Calculated properties

Compound	Method	Remark	E_max(proposed path) − ΣE(separately adsorbed reactants) [eV]
the reaction TaI2* + H* → TaI* + HI* on Al-terminated Al3Ta(110)	RPBE//rev-vdW-DF2	no saddle, and the path may rise further	1.86